Simulation summary

* clean monoclinic HfO2(-111) surface, surface Hf atom (bonded to 6 O, and to Cl of the adsorbate; 1.4 Å below the adsorbate-free surface's top heavy atom; Hf-O 2.07 to 2.13 Å, Hf-adsorbate Cl 2.93 Å; one of 2 alike) beside the adsorbed product of the step SiCl3* → SiCl2* + Cl* (earlier: Si2Cl6 dissociates at its bond to SiCl3; SiCl3 = trichlorosilyl), surface coverage 0.76 nm⁻²: r2SCAN ΔSCF on r2SCAN+rVV10 geometries (remark: its lab check passed, but had no case like this; the product may have lower forms; less sure for a transition metal in a compound) Hf 4f7/2 binding energy shift relative to the substrate peak 0.09 eV, ΔBE_initial(Hf 4f7/2) vs. substrate peak 0.05 eV, Hf 4f7/2 XPS shift due to final-state effects, measured from the substrate's own peak 0.04 eV